1. amorphous InGaZnO4 with a low mass density of 4.75 g cm⁻³, O atom (bonded to 1 In and 2 Ga; 3.53 Å from the defect) at interstitial H (charge -1; as H on metal; nearest metals Zn at 1.7 Å, In at 1.8 Å, Zn at 2.9 Å, In at 3.2 Å and Ga at 3.3 Å): r2SCAN (remark: such values missed their lab check; a learned potential made the glass; usually not the lowest form at this charge) ¹⁷O quadrupolar coupling constant C_Q 5.27 MHz, ηQ 0.37